thermal ALD Rh on Rh(211), pulse sequence [RhCl(CO)$_{2}$]2 → CH$_{3}$OH, doses: 10 Pa for 2 s then 100 Pa for 10 s, with 5 s purges | a mean-field microkinetic model on rev-vdW-DF2 (worse than guessing on published processes) (remark: this model missed its lab check; every site acts as a step edge in the model; the model has no sink for the precursor's carbon, so any that stays limits growth; no growth of Rh; that may be false, as this functional puts deposition too far uphill) | net growth per cycle (GPC) of Rh at 100 °C 0.00 atoms/nm²